Formula; Symmetry; Functional; Result
Ca₆P₃F; Cmc2₁; r²SCAN+rVV10; DOS(E_F) 0.34 per eV per atom
RhMgF₆; P312; r2SCAN; "11 component of the elastic stiffness tensor in Voigt notation 103 GPa; 12 component of the elastic stiffness tensor in Voigt notation 44.8 GPa; 13 component of the elastic stiffness tensor in Voigt notation 53.9 GPa; 33 component of the elastic stiffness tensor in Voigt notation 130 GPa; 44 component of the elastic stiffness tensor in Voigt notation 53.7 GPa; 15 component of the elastic stiffness tensor in Voigt notation 6.0 GPa"
IrCa₂Sr; Cmcm; r2SCAN; DOS(E_F) 0.55 per eV per atom
ZnYAsO; R-3m; r2SCAN; "principal component of the electric field gradient at the yttrium site -1.81 ×10²¹ V/m²; asymmetry parameter η of the Y EFG tensor 0.00; principal component of the electric field gradient at the zinc site 3.20 ×10²¹ V/m²; asymmetry parameter η of the Zn EFG tensor 0.00; Zn quadrupolar coupling constant C_Q (absolute value) 9.44 MHz; highest nuclear quadrupole resonance frequency of zinc 2.83 MHz"